At the PET-MAD-S 1.6 (machine-learned potential) level, monoclinic MgPb2SnTe4 (space group P2/m, #10) shows a G_Hill of 22.06 GPa, a modulus of elasticity (Hill average) of 56.13 GPa, a Poisson's ratio (Voigt–Reuss–Hill average) of 0.272, a polycrystalline longitudinal sound velocity of 3.203 km s⁻¹, a transverse acoustic velocity v_T in polycrystalline form of 1.792 km s⁻¹ and a Debye temperature derived from elastic moduli of 186.6 K.

According to DFT-PBEsol, tetragonal Al6As5Sb (space group P-4m2, #115) (at a pressure of 2 GPa) has a lowest zone-center optical phonon frequency (negative if imaginary) of 51.25 cm⁻¹, a lattice thermal conductivity at room temperature, averaged over x, y and z of 31.42 W m⁻¹ K⁻¹, a phonon thermal conductivity perpendicular to the c-axis at room temperature of 35.61 W m⁻¹ K⁻¹, a κ_L along the c axis at room temperature of 23.03 W m⁻¹ K⁻¹ and an orientation-averaged phonon thermal conductivity at room temperature for isotopically pure material of 31.60 W m⁻¹ K⁻¹.